Computed values

- tetragonal ordered Ge0.5Si0.5S2 in I-4, no. 82: r²SCAN+rVV10 with independent particles and HSE06's gap, at 589 nm optical birefringence at λ = 589 nm (provided ħω is below the direct bandgap) 0.057, real part of the refractive index at 589 nm (provided the direct gap exceeds the photon energy) 2.44
- rock-salt indium arsenide: r2SCAN rigidity modulus 33 GPa, elastic modulus (E) 86 GPa; vs experiment: InAs (F-43m): shear modulus 28 GPa, Young's modulus 74 GPa
- Mn3Co4Si in I4/mmm: r2SCAN enthalpy of formation -0.30 eV atom⁻¹
- rhombohedral MoF3 (molybdenum trifluoride) in R-3c, no. 167: r2SCAN net magnetic moment μ 0.00 Bohr magnetons per atom
- triclinic Sr2La2MgZr3O12 in P1, no. 1: r2SCAN net magnetic moment μ 0.00 Bohr magnetons per atom
- trigonal ScTi2N3 in P-3m1, no. 164: r2SCAN enthalpy of formation -2.03 eV atom⁻¹
- rhombohedral ordered Zr0.25Ti0.75N in R-3m, no. 166: r2SCAN ρ 5.96 g/cm³, decomposition energy (negative if stable) 46 meV per atom, cohesive energy 6.76 eV atom⁻¹, D(EF) 0.40 per eV per atom
- orthorhombic SrInBi in Pnma, no. 62: r²SCAN+rVV10, from the Fermi surface mean plasma frequency 1.39 eV
- orthorhombic Zr4N in Cmce, no. 64, (041) slab: r2SCAN surface energy σ 1.88 J/m^2
- orthorhombic Hf3SnC in Cmcm, no. 63: phonons alone in r²SCAN, at 300 K electron λ_mfp (300 K, r2SCAN) 6.2 nm
- SrSn(PO4)2 in C2/c, (100) surface: r2SCAN surface energy σ 0.86 J/m^2
- orthorhombic MgAl2SiN4 in Pmn21, no. 31: HSE06 calculated smallest valence-to-conduction band separation at the same k-point 5.82 eV